DFT results

Within B2GP-PLYP-D3(BJ)//ωB97X-D3(BJ), gaseous Rh(PF3)⁻ (singlet, anion of: (trifluorophosphine)rhodium) is found to have an electronic energy of the triplet relative to the singlet of 0.89 eV.

gaseous Mo(O)EtCl (name: chloro(ethyl)oxomolybdenum) was studied in ωB97M-V//ωB97X-D3(BJ) (remark: a ground state's spin is unsure), where its electronic energy of the triplet relative to the singlet equals 0.04 eV.

gaseous Zr(O)H⁻ (singlet, anion of: hydridooxozirconium) was studied in B2GP-PLYP-D3(BJ)//ωB97X-D3(BJ), where its electronic energy of the triplet relative to the singlet equals 0.35 eV.

gaseous HfCp(NMe2) (name: (cyclopentadienyl)(dimethylamido)hafnium) was studied in B2GP-PLYP-D3(BJ)//ωB97X-D3(BJ), where its electronic energy of the triplet relative to the singlet equals 0.16 eV.

Within ωB97M-V//ωB97X-D3(BJ), gaseous WO2Br⁻ (singlet, anion of: bromodioxotungsten) is found to have an electronic energy of the triplet relative to the singlet of 0.36 eV.

gaseous CoMe(CO)3 (name: tricarbonyl(methyl)cobalt) was studied in r2SCAN-D4//ωB97X-D3(BJ) (remark: a ground state's spin is unsure), where its electronic energy of the triplet relative to the singlet equals 0.47 eV.

gaseous Mo(MeCp)(CO)2⁻ (singlet, anion of: dicarbonyl(methylcyclopentadienyl)molybdenum) was studied in B2GP-PLYP-D3(BJ)//ωB97X-D3(BJ), where its electronic energy of the triplet relative to the singlet equals 0.43 eV.

gaseous TaF2Cl2⁻ (singlet, anion of: dichlorodifluorotantalum) was studied in B2GP-PLYP-D3(BJ)//ωB97X-D3(BJ), where its electronic energy of the triplet relative to the singlet equals 0.29 eV.

gaseous HfHF (name: fluorohydridohafnium) was studied in r2SCAN-D4//ωB97X-D3(BJ), where its electronic energy of the triplet relative to the singlet equals 0.19 eV.

gaseous MoCl4Br⁺ (singlet, cation of: bromotetrachloromolybdenum) was studied in B2GP-PLYP-D3(BJ)//ωB97X-D3(BJ), where its electronic energy of the triplet relative to the singlet equals 0.97 eV.

gaseous Rh(O2CH)2⁻ (singlet, anion of: bis(formato)rhodium) was studied in r2SCAN-D4//ωB97X-D3(BJ), where its electronic energy of the triplet relative to the singlet equals 0.17 eV.

gaseous Ni(PMe3) (name: (trimethylphosphine)nickel) was studied in r2SCAN-D4//ωB97X-D3(BJ) (remark: a ground state's spin is unsure), where its electronic energy of the triplet relative to the singlet equals 0.41 eV.

gaseous Hf(MeCp)⁺ (singlet, cation of: (methylcyclopentadienyl)hafnium) was studied in PBE0-D3(BJ)//ωB97X-D3(BJ) (remark: a ground state's spin is unsure), where its electronic energy of the triplet relative to the singlet equals -0.03 eV.

gaseous Pd(acac)⁺ (singlet, cation of: (acetylacetonato)palladium) was studied in r2SCAN-D4//ωB97X-D3(BJ), where its electronic energy of the triplet relative to the singlet equals 0.62 eV.

gaseous IrMeCl3⁻ (singlet, anion of: trichloro(methyl)iridium) was studied in r2SCAN-D4//ωB97X-D3(BJ) (remark: a ground state's spin is unsure), where its electronic energy of the triplet relative to the singlet equals -0.10 eV.

gaseous Zn(EtCp)⁺ (singlet, cation of: (ethylcyclopentadienyl)zinc) was studied in PBE0-D3(BJ)//ωB97X-D3(BJ), where its electronic energy of the triplet relative to the singlet equals 0.19 eV.

gaseous ZrOI⁻ (singlet, anion of: iodooxozirconium) was studied in PBE0-D3(BJ)//ωB97X-D3(BJ), where its electronic energy of the triplet relative to the singlet equals 0.04 eV.

gaseous Ru(CO)3 (name: tricarbonylruthenium) was studied in PBE0-D3(BJ)//ωB97X-D3(BJ), where its electronic energy of the triplet relative to the singlet equals 0.33 eV.

Within ωB97M-V//ωB97X-D3(BJ), gaseous Ti(NH2)3⁻ (singlet, anion of: triamidotitanium) (remark: a ground state's spin is unsure; spin-contaminated; more diffuse functions might bind the anion more; the ion is at best metastable) is found to have an electronic energy of the triplet relative to the singlet of 0.01 eV.

gaseous MoCp2F⁺ (singlet, cation of: bis(cyclopentadienyl)fluoromolybdenum) was studied in PBE0-D3(BJ)//ωB97X-D3(BJ), where its electronic energy of the triplet relative to the singlet equals 0.02 eV.

Within B2GP-PLYP-D3(BJ)//ωB97X-D3(BJ), gaseous La(NH2)2⁻ (singlet, anion of: diamidolanthanum) is found to have an electronic energy of the triplet relative to the singlet of 0.54 eV.

gaseous Ta(SH)3 (name: tris(sulfanyl)tantalum) was studied in ωB97M-V//ωB97X-D3(BJ) (remark: a ground state's spin is unsure; the neutral has a lower form), where its electronic energy of the triplet relative to the singlet equals 0.05 eV.

Within PBE0-D3(BJ)//ωB97X-D3(BJ), gaseous Ru(C2H4)(CO) (name: carbonyl(ethylene)ruthenium) (remark: a ground state's spin is unsure) is found to have an electronic energy of the triplet relative to the singlet of 0.13 eV.

gaseous Pd(OAc)⁺ (singlet, cation of: (acetato)palladium) was studied in ωB97M-V//ωB97X-D3(BJ), where its electronic energy of the triplet relative to the singlet equals 0.45 eV.

gaseous Se(NH2)⁺ (singlet, cation of: amidoselenium) was studied in r2SCAN-D4//ωB97X-D3(BJ), where its electronic energy of the triplet relative to the singlet equals 0.09 eV.

Within B2GP-PLYP-D3(BJ)//ωB97X-D3(BJ), gaseous Sc(SH) (name: (sulfanyl)scandium) (remark: a ground state's spin is unsure) is found to have an electronic energy of the triplet relative to the singlet of 0.08 eV.

gaseous ScH (name: scandium monohydride) was studied in ωB97M-V//ωB97X-D3(BJ) (remark: a ground state's spin is unsure; spin-contaminated), where its electronic energy of the triplet relative to the singlet equals 0.16 eV.

Within ωB97M-V//ωB97X-D3(BJ), gaseous MoMe(CO)3⁺ (singlet, cation of: tricarbonyl(methyl)molybdenum) is found to have an electronic energy of the triplet relative to the singlet of 0.23 eV.

gaseous Hf(OH)⁺ (singlet, cation of: hydroxohafnium) was studied in PBE0-D3(BJ)//ωB97X-D3(BJ), where its electronic energy of the triplet relative to the singlet equals 0.25 eV.

Within PBE0-D3(BJ)//ωB97X-D3(BJ), gaseous WCp(CO)(NO) (name: carbonyl(cyclopentadienyl)(nitrosyl)tungsten) (remark: a ground state's spin is unsure) is found to have an electronic energy of the triplet relative to the singlet of 0.08 eV.

gaseous Ni(acac)2 (name: bis(acetylacetonato)nickel) was studied in PBE0-D3(BJ)//ωB97X-D3(BJ) (remark: a ground state's spin is unsure), where its electronic energy of the triplet relative to the singlet equals 0.01 eV.

Within B2GP-PLYP-D3(BJ)//ωB97X-D3(BJ), gaseous OsO2Cl⁺ (singlet, cation of: chlorodioxoosmium) is found to have an electronic energy of the triplet relative to the singlet of 0.62 eV.